Relaxed structures from a DFT study of the reaction Ga-O + H2O → Ga-OH + H-O of one molecule with one Ga-O bond in amorphous InGaZnO4

They can include metastable forms, forms that only their symmetry keeps from distorting, and reference structures, such as a clean host or a free molecule. Many lattices were held, and may come from another functional. Learned potentials proposed many of the starting structures, and made any amorphous part.

A cell of the film with the gas or its products, at a minimum along the reaction's path (15 Ga, 2 H, 15 In, 61 O and 15 Zn atoms), relaxed in r2SCAN+rVV10:
108
Lattice="11.1948 -0.2622 -0.1347 -0.2633 10.8024 -0.077 -0.1299 -0.0784 10.6733" pbc="T T T"
O 3.624 6.158 -0.07
O -0.079 10.001 0.004
O 9.481 7.577 0.146
O 7.957 10.273 0.081
O 10.175 1.816 0.178
O 3.96 3.014 0.291
O 7.111 2.817 0.358
Ga 2.986 7.854 0.358
Ga 0.051 7.333 0.576
Ga 9.477 9.378 0.599
Zn 2.723 4.64 0.709
Ga 5.374 6.415 0.736
Zn 6.359 9.199 0.723
Zn 8.361 1.316 0.806
Zn 8.229 6.292 0.775
Zn 0.471 1.004 0.921
In 10.483 3.853 1.017
In 3.621 1.005 1.307
O 4.525 8.149 1.307
O 1.555 7.987 1.468
O 6.895 7.428 1.696
O 5.445 4.952 1.843
O 8.548 4.735 1.904
O -0.171 6.067 1.941
Ga 6.955 3.813 1.95
O 5.682 10.3 2.165
O 9.734 9.786 2.383
O 8.45 1.455 2.7
O 2.439 4.676 2.671
H 6.581 -0.025 2.799
O 0.96 1.089 2.807
O 3.136 10.359 2.796
O 10.926 3.172 2.917
Ga 4.449 8.97 3.018
O 3.349 2.272 3.084
Zn 10.257 1.072 3.245
In 1.571 6.634 3.22
Ga 1.516 3.009 3.35
O 6.182 2.936 3.356
Zn 1.236 10.088 3.375
In 4.47 4.18 3.538
Zn 9.806 5.359 3.528
Ga 6.962 7.191 3.524
Ga 9.801 8.666 3.815
O 8.783 7.126 3.87
O 3.333 7.643 3.924
O 0.433 8.478 4.059
O 5.842 8.504 4.252
Ga 3.711 0.951 4.37
In 7.842 2.239 4.508
O 6.124 5.829 4.452
O 5.441 0.36 4.74
O 8.844 4.213 4.847
O 0.436 5.805 4.825
O 2.284 0.023 5.24
O 9.986 1.544 5.163
O 1.308 3.056 5.232
H 5.554 1.132 5.333
O 3.658 4.831 5.325
Zn 10.527 3.379 5.428
O 9.468 9.56 5.383
In 4.342 6.879 5.661
O 7.712 0.6 5.938
O 3.965 2.073 5.879
Zn 0.489 7.569 5.866
In 7.364 5.179 6.013
In 6.169 9.72 5.968
O 6.641 3.117 6.156
In 1.728 4.825 6.358
Ga 2.562 9.674 6.507
Ga 9.584 0.458 6.641
In 2.045 1.735 6.721
O 2.324 6.762 6.746
O 10.059 6.964 6.733
O 4.231 8.893 6.676
Ga 9.013 8.427 6.784
O 7.193 8.089 6.868
In 4.677 3.752 6.973
O 5.4 5.786 7.172
O 1.003 9.014 7.259
Ga 7.067 1.764 7.435
O -0.125 4.28 7.434
O 0.309 1.235 7.879
O 8.847 1.844 7.915
O 2.721 3.486 7.89
O 8.001 5.478 7.933
O 6.288 0.116 7.987
O 3.007 0.186 7.957
O 9.164 9.873 7.953
In 10.069 5.621 8.301
Zn 1.799 7.451 8.413
Zn 6.434 6.9 8.451
O 5.952 2.934 8.598
Zn 7.446 9.848 8.844
In 4.381 9.933 8.848
In 10.539 2.572 8.899
In 0.86 10.356 8.956
Zn 7.444 4.202 9.398
O 5.933 8.589 9.472
Zn 2.346 2.696 9.613
O 0.442 6.751 9.559
O 2.657 8.833 9.553
O 9.421 4.266 9.828
Ga 5.377 2.266 10.211
O 6.563 5.825 10.177
O 4.959 0.492 10.527
O 1.972 0.966 10.498
O 0.956 3.748 10.556

A cell of the film after the reaction (15 Ga, 2 H, 15 In, 61 O and 15 Zn atoms), relaxed in r2SCAN+rVV10:
108
Lattice="11.1948 -0.2622 -0.1347 -0.2633 10.8024 -0.077 -0.1299 -0.0784 10.6733" pbc="T T T"
O 3.615 6.118 -0.024
O 4.977 0.637 0.133
O -0.085 10.004 0.092
O 7.941 10.266 0.13
O 10.1 1.862 0.222
O 9.468 7.626 0.329
O 7.076 2.815 0.439
O 3.814 3.054 0.384
Ga 3.011 7.832 0.391
Ga 0.048 7.367 0.64
Ga 9.47 9.432 0.71
Zn 2.619 4.686 0.779
Ga 5.363 6.313 0.817
Zn 8.222 6.266 0.824
Zn 6.453 9.011 0.781
Zn 0.366 1.046 0.932
Zn 8.298 1.283 0.85
In 10.43 3.883 1.101
In 3.283 1.124 1.413
O 4.54 8.053 1.376
O 1.581 7.982 1.504
H 5.732 0.064 1.658
O 6.904 7.367 1.788
O 5.55 4.841 1.875
O 8.584 4.777 1.997
O -0.155 6.085 2.001
Ga 7.126 3.644 2.142
O 5.875 10.233 2.213
O 9.651 10.018 2.481
O 1.125 1.122 2.722
O 8.421 1.92 2.669
O 2.449 4.714 2.743
O 3.221 10.37 2.78
O 10.997 3.134 2.949
Ga 4.422 8.93 3.042
Zn 10.223 1.241 3.239
O 3.406 2.337 3.257
In 1.557 6.671 3.265
Ga 1.579 3.042 3.442
O 6.148 2.973 3.547
Zn 1.371 10.156 3.464
H 5.967 0.063 3.647
In 4.511 4.289 3.582
Zn 9.774 5.47 3.611
Ga 6.979 7.241 3.618
O 8.808 7.268 3.928
Ga 9.815 8.827 3.877
O 3.313 7.642 3.984
O 0.432 8.585 4.08
O 5.818 8.532 4.303
Ga 3.952 1.09 4.542
O 6.127 5.88 4.535
O 5.626 0.362 4.559
In 7.735 2.176 4.662
O 8.829 4.265 4.889
O 0.413 5.865 4.867
O 9.899 1.582 5.174
O 2.443 0.091 5.273
O 1.292 3.07 5.311
O 3.654 4.836 5.395
Zn 10.481 3.403 5.478
O 9.513 9.648 5.485
In 4.319 6.913 5.733
Zn 0.46 7.632 5.893
In 6.093 9.808 6.033
O 7.711 0.6 6.111
O 4.076 2.018 6.125
In 7.37 5.195 6.081
O 6.675 3.175 6.324
In 1.698 4.869 6.403
Ga 2.578 9.73 6.587
Ga 9.607 0.519 6.733
O 4.23 8.937 6.721
In 2.075 1.765 6.786
O 2.294 6.807 6.79
O 10.033 7.014 6.771
Ga 9.014 8.496 6.852
O 7.185 8.237 6.992
In 4.682 3.802 7.071
O 5.379 5.842 7.241
O 0.987 9.07 7.276
O -0.167 4.331 7.477
Ga 7.017 1.794 7.579
O 0.254 1.293 7.857
O 2.683 3.556 7.926
O 8.822 1.891 8.005
O 7.968 5.547 8.001
O 2.959 0.205 8.067
O 6.239 0.162 8.139
O 9.224 9.907 8.069
In 10.032 5.672 8.349
Zn 6.403 6.957 8.509
Zn 1.772 7.51 8.455
O 5.868 2.963 8.747
Zn 7.435 9.838 8.873
In 10.504 2.647 8.96
In 4.341 10.034 9.036
In 0.719 10.392 8.961
Zn 7.393 4.23 9.467
O 5.89 8.627 9.546
Zn 2.278 2.788 9.629
O 0.39 6.834 9.594
O 2.656 8.841 9.616
O 9.37 4.337 9.901
O 6.553 5.874 10.22
O 1.828 1.055 10.439
Ga 5.287 2.34 10.398
O 0.873 3.82 10.584

A cell of the film after the reaction (15 Ga, 2 H, 15 In, 61 O and 15 Zn atoms), relaxed in r2SCAN+rVV10:
108
Lattice="11.1948 -0.2622 -0.1347 -0.2633 10.8024 -0.077 -0.1299 -0.0784 10.6733" pbc="T T T"
O 3.631 6.329 -0.07
Ga 9.485 9.287 -0.131
O 9.484 7.435 -0.026
O 1.188 3.972 0.111
O 0.124 9.759 0.13
O 4.255 2.702 0.16
O 5.214 0.146 0.335
O 10.276 1.775 0.281
O 7.919 10.206 0.286
O 7.173 2.626 0.406
Ga 5.308 6.491 0.74
Ga 0.054 7.378 0.669
Zn 8.17 6.33 0.78
Zn 6.202 9.287 0.813
Zn 8.467 1.277 0.941
Zn 2.521 5.138 0.916
Ga 2.893 8.725 0.921
Zn 0.48 0.821 1.081
In 10.493 3.889 1.092
In 3.585 1.104 1.365
O 1.655 7.579 1.581
O 6.85 7.465 1.703
O 4.534 8.277 1.672
Ga 6.78 3.776 1.828
O 8.416 4.685 1.84
O 5.309 4.954 1.788
O 10.823 5.899 1.974
H 8.93 10.097 2.127
O 9.788 9.656 2.257
O 2.733 10.075 2.274
O 8.512 1.27 2.879
O 2.462 4.81 2.869
O 0.94 1.163 2.956
O 11.031 3.296 3.011
O 3.409 2.292 3.213
O 6.135 2.881 3.32
Zn 10.35 1.403 3.384
Zn 9.456 5.519 3.405
Ga 4.11 8.977 3.416
Ga 1.627 3.088 3.487
In 1.355 6.692 3.478
Ga 6.871 7.186 3.529
H 7.704 10.529 3.484
Zn 1.164 10.19 3.611
In 4.577 4.344 3.661
O 7.657 9.607 3.856
Ga 9.495 8.888 4.008
O 4.877 10.582 4.016
O 8.653 7.195 4.114
O 0.156 8.636 4.199
O 6.351 5.578 4.294
O 2.877 7.971 4.439
O 5.497 8.058 4.452
Ga 4.076 1.165 4.571
In 7.785 2.387 4.561
O 8.932 4.332 4.825
O 2.517 0.173 5.223
O 0.558 5.92 5.225
O 9.89 1.8 5.252
O 1.404 3.127 5.376
Zn 10.636 3.651 5.441
O 3.726 4.92 5.474
In 6.261 9.731 5.559
O 9.611 9.778 5.814
In 4.229 7.006 5.941
O 7.319 0.777 5.978
In 7.524 5.36 6.037
O 4.264 2.085 6.109
Zn 0.409 7.747 6.051
O 6.812 3.349 6.256
Ga 2.641 9.727 6.483
In 1.817 4.904 6.639
Ga 9.869 0.67 6.687
In 2.215 1.799 6.83
O 4.366 9.103 6.783
O 9.985 7.058 6.874
In 4.832 3.904 7.103
O 7.201 8.559 7.103
Ga 9.054 8.568 7.124
O 5.586 5.944 7.152
O 1.09 9.122 7.22
O 2.579 6.712 7.296
Ga 7.066 1.874 7.476
O -0.104 4.296 7.584
O 0.335 1.22 7.884
O 3.064 0.227 8.034
O 8.886 1.654 7.979
O 2.83 3.515 8.016
O 8.068 5.62 8.028
In 10.139 5.702 8.453
Zn 6.503 6.967 8.538
O 6.253 0.548 8.661
O 6.055 3.074 8.684
O 9.227 9.595 8.671
In 4.375 9.892 8.902
Zn 7.272 9.896 8.868
In 10.549 2.546 8.979
In 0.999 10.294 9.016
Zn 2.399 6.99 9.15
Zn 7.454 4.263 9.431
O 5.858 8.544 9.572
O 0.536 6.707 9.708
Zn 2.468 2.88 9.845
O 2.659 8.941 9.797
O 9.438 4.195 9.87
Ga 5.631 1.799 10.099
O 6.526 5.83 10.224
O 1.884 1.044 10.549

A cell of the film after the reaction (15 Ga, 2 H, 15 In, 61 O and 15 Zn atoms), relaxed in r2SCAN+rVV10:
108
Lattice="10.9419 -0.1545 -0.3054 -0.1543 10.8275 0.1585 -0.3011 0.157 10.7519" pbc="T T T"
Zn 6.946 0.874 -0.117
In 5.306 5.473 0.12
O 7.326 9.81 0.2
O 0.281 3.572 0.502
O 1.656 9.281 0.48
Zn 5.547 8.643 0.644
O 1.602 6.042 0.936
O 8.674 7.283 0.993
Ga 2.842 10.789 0.951
In 10.143 1.289 1.054
O 2.901 1.925 1.21
O 4.272 7.085 1.165
O 6.189 1.868 1.334
O 4.534 10.227 1.265
Ga 4.603 2.795 1.385
O 9.921 10.063 1.372
O 9.103 3.214 1.596
Ga 8.358 9.106 1.684
O 4.798 4.526 2.121
In 0.48 8.998 2.435
In 0.154 4.27 2.488
O 6.649 8.906 2.507
Zn 7.629 2.573 2.562
In 3.012 6.088 2.584
Ga 8.803 6.571 2.741
In 5.75 0.023 2.752
O 2.021 10.531 2.756
O 0.305 2.205 3.039
O 7.748 0.596 3.05
In 2.344 1.706 3.238
O 7.068 6.261 3.278
O 1.871 7.724 3.281
O 9.519 8.255 3.25
O 4.467 1.659 3.395
O 2.115 4.332 3.412
O 10.088 5.454 3.358
Ga 5.753 4.933 3.691
Ga 6.039 7.817 3.852
O 6.857 3.492 4.027
O 4.627 6.562 4.026
Zn 2.808 9.2 4.127
O 10.252 0.029 4.348
O 4.721 9.402 4.386
Ga 8.397 0.327 4.746
In 5.52 2.279 5.084
Zn 10.265 8.983 5.058
In -0.134 2.084 5.2
O 4.605 4.222 5.197
O 2.091 1.942 5.286
Zn 10.263 5.657 5.302
O 8.775 2.098 5.396
In 2.457 4.059 5.524
O 6.411 0.414 5.604
O 6.692 7.953 5.585
O 1.475 9.473 5.56
O 0.285 4.106 5.9
Zn 4.218 6.585 5.896
H 7.717 8.964 5.865
O 8.493 9.608 5.995
O 8.387 5.274 6.058
O 10.564 7.342 6.22
Ga 5.053 9.702 6.257
Ga 8.234 3.483 6.478
O 2.444 5.953 6.476
In 1.873 0.319 6.711
Ga 7.328 6.63 6.712
O 3.98 0.167 6.929
O 3.862 8.225 6.889
O 6.516 2.944 6.973
In 1.681 7.914 7.049
Zn 5.186 4.305 7.246
H 8.429 10.478 7.154
O 5.638 6.147 7.344
O 0.281 1.551 7.367
Zn 6.625 1.036 7.527
O 3.477 3.468 7.526
Zn 0.198 3.514 7.749
O 8.357 0.221 7.825
O 5.933 9.329 7.93
O 9.248 3.287 8.059
Zn 10.095 7.379 8.211
Zn 2.709 5.151 8.32
O 8.102 7.282 8.272
O 1.377 9.666 8.339
Zn 9.739 1.361 8.537
Ga 4.923 7.731 8.516
Ga 3.966 10.618 8.931
O 0.993 6.904 9.012
O 5.479 1.09 9.063
Zn 4.003 2.452 9.088
In 7.705 9.293 9.103
O 1.302 4.137 9.153
O 3.749 6.391 9.28
O 9.778 9.005 9.282
O 2.841 0.852 9.685
O 3.926 8.974 9.674
O 9.547 5.67 9.808
Ga 0.342 10.16 9.799
Ga 7.861 6.572 10.13
O 6.144 7.488 10.056
O 8.44 1.682 10.193
In 8.647 3.753 10.193
O 0.153 1.075 10.269
O 6.947 4.96 10.349
Ga 0.417 5.41 10.268
Zn 1.468 2.592 10.396
O 4.122 3.756 10.445
In 2.394 7.695 10.482

A cell of the film with the gas or its products, at a minimum along the reaction's path (15 Ga, 2 H, 15 In, 61 O and 15 Zn atoms), relaxed in r2SCAN+rVV10:
108
Lattice="10.7623 0.0658 0.0979 0.0632 10.8061 0.1781 0.0955 0.1814 10.9394" pbc="T T T"
In 1.573 4.672 0.116
O 7.396 8.176 0.228
O 2.876 10.573 0.364
O 3.457 2.345 0.486
In 6.428 4.723 0.641
O 8.408 10.716 0.631
H 7.43 0.07 0.813
O 6.232 2.652 0.84
O 0.241 6.252 0.971
In 3.749 6.789 1.049
O 10.769 8.915 1.014
Ga 4.11 0.742 1.113
O 10.746 3.817 1.441
Ga 9.452 5.282 1.389
O 5.802 10.673 1.435
O 2.917 4.886 1.712
O 0.275 0.743 1.879
O 8.828 2.044 1.914
O 5.722 6.374 1.899
In 1.611 9.97 1.931
Zn 7.284 7.583 2.072
O 2.532 8.072 2.217
O 7.775 4.372 2.411
Ga 7.073 2.569 2.525
Zn 3.508 3.042 2.482
O 8.905 6.593 2.675
Zn 10.695 7.613 2.724
O 3.462 1.011 2.793
In 9.192 10.849 2.867
In 10.76 2.558 3.213
O 7.607 9.192 3.155
O 5.337 3.318 3.307
Zn 1.985 5.146 3.479
Zn 5.368 5.345 3.507
Zn 6.068 10.384 3.483
O 7.202 1.055 3.663
O 1.888 3.222 3.847
Ga 8.403 5.284 4.001
O 10.026 9.102 4.032
O 0.908 6.607 4.147
Zn 2.738 7.852 4.132
O 3.677 5.888 4.165
O 1.747 9.916 4.224
O 9.796 4.132 4.375
O 4.618 9.602 4.373
O 9.977 1.035 4.528
Ga 3.298 10.875 4.522
O 6.779 5.044 4.913
Ga 8.241 8.61 4.874
Zn 5.648 3.308 5.222
Ga 0.138 10.179 5.22
O 8.877 6.813 5.353
Zn 8.132 1.096 5.489
O 6.536 7.982 5.554
Zn 2.496 2.782 5.683
O 3.409 1.096 5.789
Ga 10.698 6.678 5.811
O 3.412 7.865 5.922
Zn 3.826 5.728 6.037
Ga 4.992 8.891 6.13
O 8.676 9.936 6.149
Zn 10.067 3.672 6.182
O 6.68 2.175 6.367
O 4.124 3.657 6.449
In 7.092 6.264 6.618
O 0.565 8.002 6.719
O 5.93 10.368 6.819
O 9.097 2.214 6.997
O 1 2.894 6.963
O 0.622 10.552 6.972
O 10.514 5.385 7.131
In 4.879 1.285 7.292
O 5.193 6.013 7.495
O 2.502 5.61 7.556
In 2.493 7.661 7.807
Ga 7.596 2.938 7.934
O 7.897 4.764 7.871
In 7.569 9.768 7.975
In 10.613 1.328 8.084
Ga 1.196 4.389 8.073
O 4.337 8.685 8.151
Ga 10.783 9.177 8.212
O 7.512 7.622 8.341
In 4.367 4.367 8.566
O 3.437 0.912 8.726
O 5.792 2.804 8.717
In 9.251 5.904 8.992
O 9.426 10.224 8.986
In 5.584 7.316 9.177
O 1.601 9.031 9.212
O 2.53 3.689 9.369
O 10.213 7.692 9.498
O 8.407 2.18 9.607
Zn 3.451 9.864 9.553
O 6.461 10.747 9.609
O 10.8 4.538 9.669
O 0.645 1.582 9.868
Ga 2.508 1.833 10.014
Zn 6.482 1.78 10.215
O 5.073 5.58 10.261
O 2.449 6.747 10.3
H 8.513 0.706 10.598
Ga 0.921 7.788 10.65
Zn 9.226 9.081 10.71
O 4.697 8.514 10.759
O 8.431 5.346 10.852
In 9.889 2.707 10.996
Ga 6.147 9.598 11.02

A cell of the film with the gas or its products, at a minimum along the reaction's path (15 Ga, 2 H, 15 In, 61 O and 15 Zn atoms), relaxed in r2SCAN+rVV10:
108
Lattice="10.7623 0.0658 0.0979 0.0632 10.8061 0.1781 0.0955 0.1814 10.9394" pbc="T T T"
In 1.661 4.646 0.13
O 2.771 10.489 0.404
O 3.22 2.35 0.567
In 6.454 4.663 0.638
O 8.235 10.409 0.744
O 6.215 2.527 0.797
O 0.3 6.208 0.964
O 10.776 8.841 1.027
In 3.814 6.86 1.056
Ga 3.841 0.738 1.172
H 6.14 0.747 1.252
O 10.786 3.778 1.415
Ga 9.508 5.244 1.362
O 5.634 10.746 1.477
O 2.976 4.931 1.731
O 0.258 0.705 1.838
O 8.797 2.009 1.76
O 5.748 6.327 1.888
Zn 7.293 7.532 2.025
In 1.526 9.883 1.988
O 2.582 8.068 2.267
O 7.782 4.338 2.387
Ga 7.104 2.564 2.496
Zn 3.502 3.081 2.535
O 8.919 6.547 2.629
Zn 10.679 7.566 2.728
In 9.114 10.804 2.716
O 3.506 1.06 2.916
O 7.492 9.114 3.149
In 10.785 2.51 3.153
O 5.364 3.332 3.261
Zn 1.997 5.178 3.474
Zn 5.365 5.362 3.51
O 7.187 1.018 3.578
Zn 6.037 10.343 3.635
O 1.878 3.246 3.857
Ga 8.415 5.269 3.98
O 9.976 9.103 3.951
O 3.69 5.903 4.198
O 0.914 6.626 4.154
Zn 2.765 7.857 4.184
O 1.693 9.92 4.249
O 9.81 4.111 4.296
O 9.918 1.025 4.422
O 4.551 9.591 4.446
Ga 3.233 10.872 4.598
Ga 8.226 8.59 4.832
O 6.794 5.054 4.896
Zn 5.629 3.327 5.183
O 8.891 6.813 5.32
Ga 10.8 10.258 5.29
Zn 8.129 1.123 5.404
O 6.53 8.005 5.577
Zn 2.502 2.797 5.69
Ga 10.712 6.709 5.824
O 3.37 1.089 5.868
O 3.41 7.868 5.991
Zn 10.161 3.692 6.097
Zn 3.854 5.758 6.067
O 8.686 9.947 6.077
Ga 4.986 8.883 6.209
O 6.661 2.172 6.297
O 4.141 3.678 6.432
In 7.099 6.283 6.606
O 0.604 8.003 6.743
O 9.094 2.262 6.84
O 5.943 10.383 6.817
O 0.567 10.594 6.935
O 1.007 2.893 6.969
O 10.539 5.383 7.108
In 4.896 1.298 7.308
O 5.225 6.066 7.533
O 2.531 5.614 7.57
Ga 7.616 2.989 7.803
O 7.918 4.803 7.843
In 2.551 7.647 7.897
In 7.612 9.768 7.927
In 10.483 1.342 8.065
Ga 1.227 4.392 8.061
O 4.411 8.663 8.226
Ga 10.849 9.205 8.21
O 7.596 7.63 8.301
In 4.422 4.404 8.555
O 5.848 2.838 8.672
O 3.571 0.9 8.851
In 9.286 5.909 8.976
O 9.447 10.206 8.963
O 1.646 9.049 9.228
O 2.59 3.694 9.338
In 5.729 7.367 9.285
O 8.513 2.235 9.42
O 10.266 7.679 9.501
O 6.535 10.752 9.58
O 10.869 4.579 9.668
Zn 3.577 9.842 9.653
O 0.629 1.601 9.8
Ga 2.467 1.855 9.95
Zn 6.673 1.785 10.089
O 5.137 5.586 10.267
O 2.527 6.772 10.312
Ga 0.959 7.764 10.649
Zn 9.262 9.049 10.694
O 8.489 5.191 10.824
H 8.49 0.505 10.888
In 9.887 2.767 10.904
O 4.875 8.638 10.867
O 7.521 8.165 11.065
Ga 6.453 9.69 11.083

A cell of the film after the reaction (15 Ga, 2 H, 15 In, 61 O and 15 Zn atoms), relaxed in r2SCAN+rVV10:
108
Lattice="10.7623 0.0658 0.0979 0.0632 10.8061 0.1781 0.0955 0.1814 10.9394" pbc="T T T"
In 1.812 4.53 0.113
Ga 6.369 9.419 0.244
O 2.943 10.756 0.314
O 2.873 2.533 0.633
In 6.614 4.969 0.632
H 8.09 0.45 0.66
O 5.715 1.954 0.823
O 8.122 10.242 0.903
In 3.822 6.89 1.033
O 0.167 8.848 0.981
Ga 4.117 1.021 1.079
O 0.486 6.257 1.063
Ga 9.721 5.313 1.21
O 8.365 1.767 1.372
O 10.713 3.727 1.43
O 0.094 0.829 1.733
O 5.286 10.13 1.708
O 3.008 5.025 1.773
H 4.54 9.484 1.84
O 5.758 6.419 1.945
In 1.663 10.158 1.924
Zn 7.372 7.561 2.087
O 2.931 8.398 2.23
O 7.551 4.114 2.295
Ga 6.797 2.371 2.354
Zn 3.349 3.078 2.557
O 8.928 6.384 2.566
O 3.254 0.976 2.725
Zn 10.68 7.65 2.741
In 9.075 10.772 2.82
In 0.104 2.467 3.136
O 5.2 3.234 3.25
O 7.528 9.046 3.273
Zn 5.286 5.284 3.432
Zn 2.015 5.277 3.483
O 7.166 0.99 3.594
Zn 6.06 10.27 3.621
Ga 8.327 5.084 3.806
O 1.868 3.334 3.911
O 9.99 9.104 3.995
O 0.947 6.729 4.137
Zn 2.875 7.965 4.133
O 3.709 5.973 4.198
O 1.671 10.016 4.207
O 9.738 4.036 4.281
Ga 3.179 0.131 4.365
O 9.917 1.023 4.394
O 4.556 9.657 4.525
O 6.769 5.044 4.811
Ga 8.243 8.58 4.94
Zn 5.603 3.322 5.146
O 8.912 6.823 5.317
Ga 10.816 10.262 5.325
Zn 8.099 1.133 5.42
O 6.535 8.019 5.661
O 3.471 1.209 5.75
Zn 2.511 2.861 5.762
Ga 10.727 6.79 5.804
O 3.409 7.904 5.981
Zn 10.096 3.795 6.133
Zn 3.886 5.824 6.067
O 8.731 9.978 6.123
O 6.666 2.24 6.285
Ga 5.001 8.925 6.255
O 4.169 3.74 6.421
In 7.153 6.245 6.55
O 9.088 2.279 6.798
O 0.597 8.065 6.771
O 6.024 10.419 6.842
O 0.612 10.647 6.949
O 0.976 2.959 6.951
O 10.592 5.454 7.092
In 4.949 1.329 7.268
O 5.293 6.048 7.525
O 2.574 5.661 7.559
Ga 7.644 3.003 7.831
O 8.013 4.808 7.797
In 2.567 7.682 7.893
In 10.469 1.399 8.039
In 7.649 9.759 7.986
Ga 1.285 4.437 8.063
O 4.453 8.686 8.172
Ga 0.145 9.206 8.163
O 7.672 7.604 8.296
In 4.503 4.372 8.53
O 3.584 0.929 8.735
O 5.924 2.807 8.723
In 9.365 5.978 8.929
O 9.484 10.245 8.995
O 2.674 3.644 9.225
In 5.766 7.355 9.213
O 1.723 9.086 9.255
O 8.561 2.278 9.408
O 0.235 4.627 9.601
O 10.316 7.742 9.583
Zn 3.692 9.895 9.623
O 0.672 1.572 9.742
O 6.54 10.649 9.661
Ga 2.504 1.817 9.931
Zn 6.794 1.685 10.131
O 5.217 5.548 10.263
O 2.576 6.746 10.291
Ga 1.046 7.786 10.676
Zn 9.295 9.133 10.737
O 8.598 5.284 10.79
O 4.891 8.549 10.753
In 9.965 2.518 11.009
O 7.566 8.072 11.101

A cell of the film after the gas was taken out (15 Ga, 15 In, 60 O and 15 Zn atoms), relaxed in r2SCAN+rVV10:
105
Lattice="10.7623 0.0658 0.0979 0.0632 10.8061 0.1781 0.0955 0.1814 10.9394" pbc="T T T"
In 1.626 4.617 0.132
In 9.864 1.994 0.22
Ga 6.156 9.591 0.214
O 2.786 10.555 0.388
O 7.618 8.544 0.49
O 3.182 2.387 0.575
In 6.432 4.66 0.576
O 6.018 2.639 0.699
O 0.252 6.184 1.024
Ga 3.954 0.792 1.131
O 8.197 1.125 1.146
In 3.796 6.836 1.058
O 10.801 8.906 1.062
Ga 9.485 5.149 1.263
O 10.617 3.604 1.399
O 5.599 10.729 1.556
O 0.078 0.785 1.803
O 2.905 4.923 1.755
O 5.782 6.288 1.878
In 1.572 10.007 2.016
Zn 7.327 7.506 2.076
O 2.611 8.131 2.246
Ga 6.881 2.322 2.323
O 7.878 3.96 2.279
Zn 3.427 3.052 2.517
O 8.852 6.366 2.636
Zn 10.61 7.518 2.74
O 3.161 0.973 2.794
In 9.038 10.707 2.871
In 0.142 2.439 3.22
O 7.503 9.103 3.236
O 5.274 3.224 3.252
Zn 1.996 5.207 3.518
Zn 5.326 5.272 3.466
Zn 6.003 10.336 3.473
O 7.197 1.033 3.637
Ga 8.353 5.002 3.843
O 1.924 3.272 3.937
O 9.974 9.056 3.986
Zn 2.774 7.887 4.141
O 3.708 5.915 4.183
O 0.913 6.657 4.164
O 9.85 4.078 4.335
O 1.657 9.953 4.27
Ga 3.155 0.106 4.417
O 9.919 0.975 4.422
O 4.571 9.676 4.468
O 6.788 4.975 4.823
Ga 8.191 8.578 4.921
Zn 5.58 3.242 5.168
Zn 8.11 1.137 5.449
O 8.867 6.842 5.358
Ga 10.793 10.188 5.389
O 6.494 7.977 5.609
O 3.469 1.14 5.843
Zn 2.507 2.8 5.816
Ga 10.674 6.804 5.809
O 3.407 7.898 5.939
Zn 3.863 5.771 6.059
O 8.716 9.942 6.143
Zn 10.074 3.848 6.202
Ga 4.987 8.924 6.193
O 6.637 2.182 6.336
O 4.146 3.719 6.45
In 7.123 6.235 6.552
O 0.526 8.191 6.66
O 9.06 2.315 6.798
O 5.999 10.354 6.88
O 0.968 3.003 6.998
O 0.56 10.716 6.994
O 10.56 5.52 7.132
In 4.977 1.267 7.377
O 5.258 6.021 7.492
O 2.544 5.697 7.557
O 7.99 4.814 7.795
In 2.48 7.722 7.802
Ga 7.619 3.004 7.866
In 7.637 9.754 8.022
In 10.448 1.494 8.086
Ga 1.242 4.503 8.089
O 4.339 8.707 8.183
Ga 10.858 9.324 8.254
O 7.557 7.63 8.384
In 4.477 4.348 8.562
O 3.587 0.893 8.829
O 5.929 2.807 8.77
In 9.274 5.992 8.987
O 9.463 10.323 9.044
In 5.609 7.345 9.167
O 1.65 9.056 9.231
O 2.604 3.705 9.306
O 8.682 2.372 9.422
O 10.244 7.79 9.518
O 0.166 4.72 9.59
Zn 3.506 9.844 9.656
O 6.621 10.774 9.655
O 0.713 1.545 9.779
Ga 2.523 1.871 9.939
O 5.073 5.612 10.247
Zn 6.972 1.713 10.288
O 2.485 6.777 10.371
Ga 0.926 7.749 10.684
Zn 9.354 9.26 10.715
O 8.363 5.534 10.834
O 4.892 8.548 10.81
